With DFT (PBEsol), we obtain for the (11-20) surface of FePt (R-3m) (5.4 Å film) a nearest-neighbor distance averaged over all atoms of 2.532 Å, a slab thickness d between the centres of the outermost atoms of 3.902 Å and a smallest interatomic separation of 2.496 Å.
With PBE+D3, we obtain for the (11$\bar{2}$0) surface of 3R-CuInO$_{2}$ (6.7 Å film) (remark: doubtful: it includes the strain energy of another functional's geometry) a γ$_{surf}$ of 1.07 J/m^2.
Calculations on P$_{\mathrm{As}}^{×}$ (site 2 of 2) in orthorhombic ordered AlP$_{0.25}$As$_{0.75}$ (Amm2) (64-atom cell, from the pure elements) with DFT (PBE) (remark: doubtful: it includes the strain energy of another functional's geometry) yield a ΔE$_{f}$ of -0.37 eV.
Calculations on the (10$\bar{1}$0) surface of trigonal TiMoN$_{2}$ (P$\bar{3}$m1) (4.9 Å film) with DFT (LDA) (remark: doubtful: it includes the strain energy of another functional's geometry) yield a γ$_{surf}$ of 2.32 J/m^2.